DFT results

When the gas-phase dissociation Ru(CO)3(tBu-dad)⁺ → Ru(CO)2(tBu-dad) + CO⁺ (tBu-dad: 1,4-di-tert-butyl-1,4-diazabutadiene) is calculated with ωB97M-V//ωB97X-D3(BJ) (remark: not checked against measurements; a ground state's spin is unsure), the dissociation energy (T = 0 K) is 9.58 eV.
We ran r2SCAN meta-GGA on an In atom (bonded to 6 O; 3.03 Å from the defect) at interstitial H (charge -1; as H on metal; nearest metals In at 1.9 Å, In at 1.9 Å, In at 2.1 Å, In at 3.0 Å and In at 3.2 Å) in a-In-Zn-O (cation ratio In:Zn = 5:1) (remark: such values missed their lab check, which had only other elements; a learned potential made the glass; usually not the lowest form at this charge; the sign means little, as η is near 1) and found that its ¹¹⁵In quadrupolar coupling constant C_Q is -186 MHz and its EFG asymmetry parameter η is 0.97.
When vacancy-mediated Al diffusion in hafnium (P63/mmc, hexagonal) (on Hf's site, paired with a vacancy of Hf) is calculated with PBEsol on r²SCAN geometries (remark: not checked against measurements), the Em in the (001) plane is 1.04 eV, the upper bound on the migration barrier for three-dimensional diffusion is 1.17 eV, the highest saddle-point energy for solute jumps, relative to the most stable solute–vacancy pair is 1.04 eV and the solute–vacancy binding energy (positive = attractive) is 0.00 eV.
When the complex formed by a substitutional Al impurity at the Si site and interstitial O in β-silicon nitride (charge 0, spin 1/2, about C1 symmetry) is calculated with PBEsol on HSE06 geometries, the N↑ − N↓ summed over all Al atoms is 0.00 electrons, the N↑ − N↓ summed over all N atoms is 0.60 electrons, the N↑ − N↓ summed over all O atoms is 0.37 electrons and the N↑ − N↓ summed over all Si atoms is 0.03 electrons.
We ran DFT (PBEsol) on zinc blende AlN with Sb on 16.7% of the cation sites (stress-free, one quasi-random Al40Sb8N48 cell) (remark: not checked against measurements) and found that its lattice constant a is 4.501 Å.
We ran DLPNO-CCSD(T)/CBS//B3LYP-D4 plus ωB97M-V/SMD solvation on the aqueous-phase oxidation of SiH(SiH3)2-SiH3 (a model cluster for silicon) by HO2⁻ at the Si-Si bond (3 further explicit waters, etchant at 1 mol/L, multistep oxidation) (remark: this method missed its lab check) and found that its Gibbs free energy of activation ΔG‡ at 25 °C for the greatest climb from the reactants or any previously reached minimum is 36.1 kJ mol⁻¹ and its per-bond log10 TST rate (rate in s⁻¹) for 1 M etchant at T = 25 °C is 6.5.
When 2L MoSe2 (R-type, AbA BcB → AbA CaC sliding) (under a vertical pressure of 0.5 GPa, sites lettered from the bottom, anions in capitals) is calculated with r²SCAN+rVV10 (remark: this method missed its lab check), the width of a shear domain wall in the Frenkel–Kontorova model is 3.70 nm.
We ran PBEsol ΔSCF on r²SCAN geometries on a substitutional Li impurity at the Hf site in monoclinic hafnia (charge -3, atom: O with 2 Hf at 1.96 to 2.03 Å and 1 Li at 2.01 Å, 2.0 Å from the defect) (remark: such values missed their lab check) and found that its O 1s BE shift referenced to the same crystallographic site in the pristine host is -1.32 eV and its O 1s BE shift referenced to the mean over O sites in the pristine host is -1.56 eV.
We ran HSE06 on r²SCAN geometries on an O atom (bonded to 1 In, 1 Ga and 2 Zn; 3.82 Å from the defect) at an O vacancy holding two H (charge +2; as one H on metal and a hydroxyl; the missing O was bonded to 1 In, 1 Ga and 1 Zn; nearest metals Ga at 1.6 Å, Zn at 2.0 Å, Zn at 3.0 Å, In at 3.0 Å and In at 3.6 Å) in amorphous InGaZnO4 of low density (5.24 g/cm³) (remark: such values missed their lab check; a learned potential made the glass) and found that its nuclear quadrupole coupling constant C_Q of ¹⁷O is 2.51 MHz.
We ran r²SCAN ΔSCF on an O atom (neighbours Zn at 1.91 Å (which has 4 O), Zn at 1.94 Å (4 O), In at 2.01 Å (5 O); 3.25 Å from the defect) at an O vacancy (charge +2; the missing O was bonded to 1 In, 1 Ga and 1 Zn; nearest metals Zn at 2.2 Å, In at 2.2 Å, Ga at 2.3 Å, Zn at 3.3 Å and In at 3.4 Å) in amorphous In-Ga-Zn oxide (In:Ga:Zn = 4:2:3) (remark: not checked against measurements; a learned potential made the glass; without the cell's charged background, about 0.2 eV higher per unit of positive charge) and found that its oxygen 1s core-level binding energy minus its mean value in the film without defects is -0.97 eV.
When the aqueous [NbOF(OH)2(H2O)2] complex (distorted octahedral, singlet) is calculated with B3LYP-D4/C-PCM with no outer waters, the largest harmonic wavenumber is 3837 cm⁻¹.
We ran HSE06 hybrid DFT on the Se-adatom defect on free-standing monolayer GeSe in the puckered phase (remark: such sites, shapes and spins missed their lab check) and found that its net spin polarization N_↑ − N_↓ in the +2 charge state is 0.0 μ_B, its net spin polarization N_↑ − N_↓ in the +1 charge state is 1 μ_B, its net spin polarization N_↑ − N_↓ in the 0 charge state is 0.0 μ_B, its net spin polarization N_↑ − N_↓ in the -1 charge state is 1 μ_B and its net spin polarization N_↑ − N_↓ in the -2 charge state is 0.0 μ_B.
We ran PBEsol ΔSCF on r²SCAN+rVV10 geometries on a C atom (bonded to 3 H and Si; one of 12 alike) of gaseous bis(bis(trimethylsilyl)amido)germanium (Ge(hmds)2) (isolated molecule) and found that its C 1s binding energy (referenced to the vacuum level, calibrated to one measured line) is 289.39 eV and its ΔEB(C 1s) relative to C bound to 4 H in CH4(g) is -1.45 eV.
When an ordered monolayer of the alkyne C8H6 (R-C≡CH → RCC* + ½ H2, R = phenyl) on Ru(0001) (clean surface) (3.17 molecules per nm², 1 per cell) is calculated with rev-vdW-DF2 (remark: this kind of calculation missed its lab check), the height of the monolayer's topmost atom above that of the uncoated surface, excluding hydrogen atoms is 5.1 Å.
When an H interstitial near the Al2O3/GaN(0001) interface (0.8 Å into the GaN from interface 2, the N face, (000-1), of GaN against Al2O3, bonded to 1 N at charge +1, bonded to 3 Al at charge -1) is calculated with HISS (remark: one site in one model; the H stays a proton, with its electrons on the stack's own atoms; its depth differs with its charge; the same calculation in HSE06 missed its lab check), the effective Hubbard correlation energy U of the defect at charge 0 is -3.38 eV.
We ran PBE0-D3(BJ) on the gas-phase reaction Si(NEtMe)(OMe)3 → Si(NEtMe)(OMe)2 + OMe (remark: not checked against measurements) and found that its enthalpy of bond dissociation at 298 K is 480.4 kJ mol⁻¹ and its reaction entropy ΔSr (298 K, 1 bar) is 182 J/(mol K).